Calculated properties

crystal	system	functional	highest spin moment of any atom [Bohr magnetons]
Na2ReBr6	sheet	r2SCAN meta-GGA	2.518